the surface reaction Mo(C2H4)F5_ads → MoF5_ads + C2H4_ads over Mo(110) was studied in harmonic transition-state theory on RPBE//rev-vdW-DF2, where its log10 of the forward rate coefficient in s⁻¹ at 200 °C equals 12.9, its log10 of the forward rate coefficient in s⁻¹ at 300 °C equals 12.9, its log10 of the forward rate coefficient in s⁻¹ at 400 °C equals 12.9 and its base-10 logarithm of the per-site reverse rate constant in s⁻¹ at 300 °C and unit coverages equals -1.2. the reaction cyclo[C(CHC)CHCCHCHCH]* → cyclo[C(CHC)CCCHCHCH]* + H* on Ru(0001) was studied in harmonic transition-state theory on RPBE//rev-vdW-DF2, where its log10 of the forward rate coefficient in s⁻¹ at 200 °C equals 9.3, its log10 of the forward rate coefficient in s⁻¹ at 300 °C equals 10.1, its log10 of the forward rate coefficient in s⁻¹ at 400 °C equals 10.7 and its base-10 logarithm of the per-site reverse rate constant in s⁻¹ at 300 °C and unit coverages equals 6.8.